Calculated properties

DFT-HSE06 run on β-Ga2O3 in C2/m, (Fe_{Ga}–Cl_{O}) defect complex, ground-state configuration in each charge state (remark: the supercell may bias an open shell's anisotropy; not checked against measurements) finished: minimum principal component of the elastic dipole tensor for q = 0 (positive = expansive) = 13.2 eV, median of the three elastic dipole tensor eigenvalues for the defect with charge 0 (positive when the crystal tends to expand) = 15.7 eV, maximum eigenvalue of the elastic dipole tensor Pij for q = 0 (positive = expansive) = 18.6 eV
DFT-r2SCAN run on CdTe, V_{Te}, ground-state configuration in each charge state (remark: not checked against measurements) finished: minimum principal component of the elastic dipole tensor for q = 0 (positive = expansive) = -9.8 eV, median of the three elastic dipole tensor eigenvalues for the defect with charge 0 (positive when the crystal tends to expand) = -4.9 eV, maximum eigenvalue of the elastic dipole tensor Pij for q = 0 (positive = expansive) = -4.0 eV